We ran Boltzmann equation in PET-OMat, on a structure that the potential relaxed and DFT didn't on Ni2ZnSeO6 (space group R-3, No. 148) (temperature: 300) and found that its share of the lattice thermal conductivity that is tunnelling between modes at 300 K by the Boltzmann equation in a learned potential is 7.74 %, its share of the heat-carrying phonons' scattering that is by four-phonon collisions at 300 K by the Boltzmann equation in a learned potential is 11.2 %, its free path beyond which half of the heat is carried at 300 K by the Boltzmann equation in a learned potential is 10.0 nm, its lattice thermal conductivity along a at 300 K by the Boltzmann equation in a learned potential is 5.75 W/(m K), its lattice thermal conductivity along b at 300 K by the Boltzmann equation in a learned potential is 5.75 W/(m K) and its lattice thermal conductivity along c at 300 K by the Boltzmann equation in a learned potential is 1.87 W/(m K).
When Zn5Si3P6Te2 (space group I-43m, No. 217) is calculated with r2SCANh, the static dielectric constant is 10.9.
We ran r²SCAN on BiTa8Hf4Sb2As (space group Pmm2, No. 25) and found that its density is 14.23 g/cm³, its energy above competing phases is 54 meV/atom, its cohesive energy is 6.49 eV/atom and its states at Fermi level is 0.47 per eV per atom.
We ran r²SCAN on FeN4 (space group P-1, No. 2) and found that its density is 4.99 g/cm³, its energy above competing phases is 590 meV/atom and its states at Fermi level is 0.09 per eV per atom.
We ran Boltzmann equation in r2SCAN+U on Pt2NiZnO6 (space group Cmmm, No. 65) and found that its share of the lattice thermal conductivity that is tunnelling between modes at 300 K by the Boltzmann equation in r2SCAN+U is 0.87 %, its ratio of the best direction's lattice thermal conductivity to the worst's at 300 K by the Boltzmann equation in r2SCAN+U is 1.88, its lattice thermal conductivity in its worst direction at 300 K by the Boltzmann equation in r2SCAN+U is 18.79 W/(m K), its mean width of the phonons, as a share of their frequency, at 300 K by the Boltzmann equation in r2SCAN+U is 1.44 % and its mean lattice thermal conductivity in r2SCAN+U at 300 K is 26.1 W/(m K).
When Cs2AlTi2BO8 (space group I-42d) is calculated with r2SCAN, static, by perturbation theory, the largest static d for like polarisations is 4.95 pm/V and the powder-averaged static d is 3.62 pm/V.
We ran r²SCAN on Pd2SeS3 (space group P21, No. 4) and found that its computed least direct gap is 1.14 eV.
We ran r²SCAN on Nd2O3 (space group P-3m1) (remark: 4f moments left out) and found that its magnetic moment is 0.00 μB per atom.
We ran r2SCAN+U on FeAlB2O6 (space group R32, No. 155) and found that its free path beyond which half of the heat is carried at 300 K by the Boltzmann equation in r2SCAN+U is 53.1 nm and its share of the heat-carrying phonons' scattering that is by four-phonon collisions at 300 K by the Boltzmann equation in r2SCAN+U is 3.0 %.
We ran HSE06, with r2SCAN's spin-orbit correction on ZrGeO4 (space group Cmmm, No. 65) (wavelength: 193, thickness: 1200, diameter: 40, bias: 3, gap: HSE06, bands: semilocal) and found that its computed band gap in the photodiode is 3.07 eV.
When Ti2Nd2O7 (space group P21, No. 4) is calculated with r2SCAN with the gap of HSE06, with independent particles, the film's extinction coefficient k at 193 nm is 1.25 and the film's refractive index n at 193 nm is 2.33.
We ran r²SCAN on a (301)-oriented surface of La2SrO4 (space group I-42d, No. 122) (remark: perhaps lowered by a distortion) and found that its surface energy is 1.01 J/m².
We ran r²SCAN on wurtzite BeTe (space group P63mc, No. 186) (temperature: 300) and found that its lattice thermal conductivity along c at 300 K by the Boltzmann equation in r2SCAN is 58.16 W/(m K).
We ran HSE on TiBr2 (space group P63/mmc, No. 194) and found that its computed least direct gap is 1.18 eV.
When Mo2InAgO8 (space group P2/c, No. 13) is calculated with HSE, the magnetic moment is 0.00 μB per atom.
We ran r²SCAN on NiCo2 (space group Pnma, No. 62) and found that its largest atomic moment is 1.96 μB, its size of the spin polarisation at Fermi level is 60 % and its lead of parallel spins over the best other order is 140 meV per magnetic atom.